Computed values

Within r2SCAN+rVV10, the Ag(001)/P4mm-PbTiO3(001)/Ag(001) junction in short circuit (film of 16 cation layers, bottom termination TiO2, top termination PbO, face-centred cubic Ag electrodes matched to the film lattice, ideal abrupt interfaces, single-domain, P directed away from the bottom interface, planes numbered from the bottom interface) (remark: not checked against measurements; the electrode is strained by up to 5.0%) is found to have a polar cation–anion off-centring along the film normal in cation layer 7 of 0.28 Å, a polar cation–anion off-centring along the film normal in cation layer 8 of 0.36 Å, a polar cation–anion off-centring along the film normal in cation layer 9 of 0.28 Å, a polar cation–anion off-centring along the film normal in cation layer 10 of 0.36 Å, a polar cation–anion off-centring along the film normal in cation layer 11 of 0.28 Å and a polar cation–anion off-centring along the film normal in cation layer 12 of 0.37 Å.
Within r2SCAN+rVV10, the Al(001)/P4mm-PbTiO3(001)/Al(001) junction in short circuit (film of 16 cation layers, bottom termination TiO2, top termination PbO, face-centred cubic Al electrodes matched to the film lattice, ideal abrupt interfaces, single-domain, P directed away from the bottom interface, planes numbered from the bottom interface) (remark: not checked against measurements) is found to have a polar cation–anion off-centring along the film normal in cation layer 7 of 0.37 Å, a polar cation–anion off-centring along the film normal in cation layer 8 of 0.53 Å, a polar cation–anion off-centring along the film normal in cation layer 9 of 0.37 Å, a polar cation–anion off-centring along the film normal in cation layer 10 of 0.53 Å, a polar cation–anion off-centring along the film normal in cation layer 11 of 0.37 Å and a polar cation–anion off-centring along the film normal in cation layer 12 of 0.53 Å.
Within r2SCAN+rVV10, a shorted capacitor of wurtzite Al0.67Sc0.33N (0001) on Mo(110) and under Ti-ended TiN(111) (8 cation planes thick, ordered alloy with zigzag chains of the rarer cation, bcc Mo and rock-salt TiN strained to fit the film, abrupt single-domain model, polarized away from the top interface, planes counted from the interface that the polarization points away from) (remark: not checked against measurements; the top electrode is strained by up to 5.6%) is found to have a polar cation–anion off-centring along the film normal in cation layer 7 of 0.53 Å and a polar cation–anion off-centring along the film normal in cation layer 8 of 0.56 Å.
a zero-bias junction of w-Ga0.67Sc0.33N(0001) with Zr-terminated ZrN(111) on both sides (8 cation planes, ordered alloy, rarer cation in zigzag chains, ZrN (rock salt) strained to fit, one domain, plane index increasing along P from the interface it points away from) was studied in r2SCAN+rVV10 (remark: not checked against measurements; an interface reacted), where its polar cation–anion off-centring along the film normal in cation layer 7 equals 0.65 Å and its polar cation–anion off-centring along the film normal in cation layer 8 equals -1.95 Å.
a zero-bias junction of w-ZnO(0001) with Ti-terminated TiN(111) on both sides (8 cation planes thick, rock-salt TiN strained to fit the film, single domain, planes counted from the interface that the polarization points away from) was studied in r2SCAN+rVV10 (remark: not checked against measurements; an interface reacted), where its polar cation–anion off-centring along the film normal in cation layer 7 equals 0.61 Å and its polar cation–anion off-centring along the film normal in cation layer 8 equals -0.41 Å.
Within r2SCAN+rVV10, a zero-bias junction of w-Zn0.67Mg0.33O(0001) with Al-terminated NiAl(001) on both sides (8 cation planes thick, ordered alloy with zigzag chains of the rarer cation, CsCl-type NiAl strained to fit the film, single domain, planes counted from the interface that the polarization points away from) (remark: not checked against measurements; an interface reacted) is found to have a polar cation–anion off-centring along the film normal in cation layer 7 of 0.62 Å and a polar cation–anion off-centring along the film normal in cation layer 8 of -0.02 Å.
(111)-oriented polar orthorhombic HfO2 (space group Pca2_1) between short-circuited (0001)-oriented ruthenium electrodes (8 cation planes thick, hcp Ru strained to fit the film, abrupt single-domain model, polarization counted from cubic fluorite, planes counted from the interface that the polarization points away from) was studied in r2SCAN+rVV10 (remark: not checked against measurements), where its polar cation–anion off-centring along the film normal in cation layer 7 equals 0.17 Å and its polar cation–anion off-centring along the film normal in cation layer 8 equals 0.22 Å.